DFT results

According to rVV10, monoclinic ZrHfS3Se (space group No. 12) has a bulk elastic modulus of 38 GPa. At the PET-OMat-S (machine-learned potential) level, orthorhombic GaIn5Y6 (space group No. 65) shows a bulk elastic modulus of 59 GPa. According to SevenNet-0 (machine-learned potential), Mg3Se2S (space group Cm) has a bulk elastic modulus of 48 GPa. According to GGA-PBEsol, Zr3Ti3Ge2Si (space group P-62m) has a bulk elastic modulus of 142 GPa.